First-principles data

Compound & Symmetry & Functional & Result \\
\hline
Ca3Au2In4 & C2/m & r2SCAN & elastic stiffness constant C$_{44}$ 31.5 GPa; elastic stiffness constant C$_{55}$ 30.4 GPa; elastic stiffness constant C$_{66}$ 29.8 GPa; elastic stiffness constant C$_{15}$ -8.9 GPa; elastic stiffness constant C$_{25}$ -8.7 GPa; elastic stiffness constant C$_{35}$ -15.7 GPa \\
AuGa$_3$Sc$_4$ & Pmm2 & r2SCAN & elastic stiffness constant C$_{11}$ 83.2 GPa; elastic stiffness constant C$_{12}$ 85.8 GPa; elastic stiffness constant C$_{13}$ 66.0 GPa; elastic stiffness constant C$_{22}$ 147 GPa; elastic stiffness constant C$_{23}$ 52.3 GPa; elastic stiffness constant C$_{33}$ 178 GPa \\